## hcp Cu, (0001) facet, 4.2 Å slab
EAM (force field) results
specific surface energy: 1.2 J/m^2
measured: Cu (Fm-3m): mean surface energy 1.6 J/m² (just below melting point, approximate)

## Ga2SSeTe2Tl2 (Pm, #6)
PET-OMAD-S (machine-learned potential) results
ΔEf: -0.4 eV atom⁻¹

## H4PF (P63mc)
PBE+D3(BJ) results
lattice parameter a: 5.773 Å
c-axis length: 9.428 Å
crystallographic density Dx: 0.659 g cm⁻³
mean distance to the closest neighbouring atom: 1.275 Å
mean bond length at the P site for 3-fold coordination: 1.422 Å

## Mg4SnGeSi2N8 (P1)
rVV10 results
effective mass of electrons: 0.29 m₀